Simulation summary

[r²SCAN] Ta3Si2 (space group P4/mbm): r2SCAN superconducting gap anisotropy on the Fermi surface = 38 %, clean-limit coherence length (r2SCAN) = 87 nm, intrinsic London penetration depth = 61 nm, λep⟨(ħω)²⟩ with the r²SCAN functional = 294 meV², logarithmic moment ω_log of the Eliashberg spectral function at the r2SCAN level = 15.5 meV
[G0W0@r²SCAN] RaAs8 (space group P-1): fast impact-ionisation onset E_onset (electrons, G0W0) = 3.97 eV, computed G0W0 quasiparticle gap used in the ionisation rate calculation = 1.17 eV, hole energy at the onset of rapid impact ionization from G₀W₀ = 3.7 eV, G0W0 quasiparticle lifetime of electrons 15 eV above the conduction band minimum = 0.48 fs
[r²SCAN] Ca2Pt2Ag (space group Immm): density = 8.92 g/cm³, decomposition energy (negative if stable) = -32 meV atom⁻¹, cohesive energy per atom = 4.50 eV/atom, density of states at the Fermi level = 0.31 per eV per atom
[r²SCAN] V5C2 (space group P-1), (1 1 -1) facet: surface energy = 3.0 J/m2